Ni2RhZnC (P4/mmm); r2SCAN; resistivity times mean free path along worst axis 13.0 ×10⁻¹⁶ Ω m²
Tl2Ba2Ca3Cu4O12 (Tl-2234); r2SCAN+U; mean Bader charge (Tl) 1.41 e; mean Bader charge (Ba) 1.56 e; mean Bader charge (Ca) 1.58 e; mean Bader charge (Cu) 1.04 e; mean Bader charge (O) -1.24 e
BiGa2SbO8 (Cmmm); HSE06; calculated least direct gap 1.64 eV; calculated band gap with spin-orbit coupling 1.68 eV; calculated least direct gap with spin-orbit coupling 1.68 eV
Rb12O5F2 (C2/m); r2SCAN+rVV10; electron mass (along b) 0.40 m_e; electron mass (at 2° from c) 0.41 m_e; electron mass (at 2° from the normal to the bc plane) 0.44 m_e
NaCu2AsSe4 (I-42m); r2SCAN; hole mass (in the ab plane) 0.86 m_e; hole mass (along c) 0.64 m_e
SrEu2(AsO4)2 (R-3m); r2SCAN shifted to the HSE06 gap; refractive index at 589 nm (across c) 1.90; refractive index at 589 nm (along c) 1.92
SnAs2Te4 (R-3m); r2SCAN shifted to the HSE06 gap with spin–orbit coupling; refractive index at 589 nm (across c) 4.07; refractive index at 589 nm (along c) 4.58
SrAuGa4 (Cmcm); r2SCAN; interband ε2 (3 eV) 12; interband ε2 (5 eV) 4.6
BaSrFe4O8 (Cmc2_1); r2SCAN+U; energy above hull 13 meV/atom; density 4.61 g/cm³
Li4RhH6 (R-3c); r2SCAN; colour CIELAB (L*) 65; colour CIELAB (a*) 46; colour CIELAB (b*) 69; colour CIELAB (C*) 83
C9H4Cl3IO (P-1); r2SCAN+rVV10; calculated least direct gap 3.60 eV; calculated band gap with spin-orbit coupling 3.55 eV
Ba3Th2HfAs6 (C2/m); r2SCAN+rVV10; energy above hull 27 meV/atom; cohesive energy 5.16 eV/atom; density 6.97 g/cm³; formation energy with spin-orbit coupling -1.462 eV/atom
C16H20INO2 (P-1); r2SCAN+rVV10; electron mass (at 13° from [101]) 18 m_e; electron mass (at 15° from [10−1]) 25 m_e
Sr2Ir4GaSn3 (P-4m2); r2SCAN; plasma frequency 3.78 eV; rms Fermi velocity 5.27 ×10⁵ m/s; resistivity times mean free path 18.8 ×10⁻¹⁶ Ω m²; lowest plasma frequency 2.79 eV; highest plasma frequency 4.18 eV; resistivity times mean free path along best axis 15.2 ×10⁻¹⁶ Ω m²
RbAgTiCl6 (P312); r2SCAN+rVV10 shifted to the HSE06 gap; refractive index at 589 nm (across c) 2.10; refractive index at 589 nm (along c) 1.88
Na2USn2S6 (C2/m); HSE06; calculated least direct gap 1.37 eV; calculated band gap with spin-orbit coupling 1.10 eV; calculated least direct gap with spin-orbit coupling 1.10 eV